Simulation summary

* corundum (Al₂O₃), carbon–carbon complex (C(Al)–C(O)), charge -3, atom: Al with 6 O at 1.83 to 2.29 Å and 1 C at 2.06 Å, 2.1 Å from the defect: r²SCAN ground-state Bader charge of Al 2.50 e, change in Al Bader charge relative to the perfect crystal -0.01 e